Crystal  Symmetry  Case  Theory  Average distance between the defect N atom and 4 neighboring Al atoms [angstrom]
alpha-Al2O3  R-3c  N at the O position, defect charge -1, C2 point symmetry  RPBE at r2SCAN's lattice  1.852